Simulation summary

Q: What does HSE06-D3(BJ)//r²SCAN+rVV10 give for the reaction N-H* + ZrCl4 → N-ZrCl3* + HCl (first ligand exchange) on Si(100)-(2×1), with one NH2 and one H on each dimer, and every NH2 on the same side of the row (1.18 nm² cell) (remark: its k-points omit Γ, so the gap may be too wide)?
A: The calculated band gap of the thin slab before the reaction step (surface states included) is 1.96 eV, the E_HOMO (slab, vs. vacuum, before reaction) is -4.84 eV, the E_LUMO − E_vac of the slab before reaction is -2.87 eV, the calculated post-reaction bandgap of the thin slab with surface states included and any volatile product desorbed is 1.97 eV, the highest occupied level of the slab relative to the vacuum level after the reaction and removal of any gaseous product is -5.98 eV and the vacuum-aligned lowest empty level of the slab after reaction and purge of any gaseous product is -4.02 eV.

Q: What does HSE06-D3(BJ)//r²SCAN+rVV10 give for the etch step (*O)3SiH + HF(g) → (*O)2SiHF + *OH (HF breaking the Si-O back bond) on α-cristobalite SiO2(101) slab terminated by 4.9 single Si–OH groups per nm² of surface (simulation cell of 1.63 nm²)?
A: The calculated initial thin-slab band gap including surface states is 7.72 eV, the HOMO level of the slab before the etch step (E_vac = 0) is -9.00 eV, the vacuum-aligned LUMO level of the starting slab is -1.27 eV, the calculated energy gap Eg of the thin slab with its surface states at the transition state is 7.33 eV and the calculated electronic gap of the thin slab model with surface-bound products, counting surface states is 7.51 eV.

Q: What does r²SCAN+rVV10 give for the reaction CH3* + H* → CH4(g) (recombinative desorption) at the two atoms of one dimer (Si-CH3 and Ge-H) on Si(001) 2x1 (rest of the surface covered with Cl) (in-plane supercell area of 2.36 nm²) (remark: its k-points omit Γ, so the gap may be too wide; the surface rearranged as it relaxed)?
A: The calculated band gap of the thin slab before the reaction step (surface states included) is 1.84 eV.

Q: What does HSE06-D3(BJ)//r²SCAN+rVV10 give for the etch step (*Ge)GeH3 + H(g) → *Ge• + GeH4(g) (H• breaking the last Ge-Ge back bond; once the site has reacted with 2 H2) on H-Ge(111) surface with each top Ge atom singly terminated (simulation cell of 1.25 nm²) (remark: its k-points omit Γ, so the gap may be too wide)?
A: The calculated initial thin-slab band gap including surface states is 1.88 eV, the HOMO level of the slab before the etch step (E_vac = 0) is -4.92 eV and the vacuum-aligned LUMO level of the starting slab is -3.04 eV.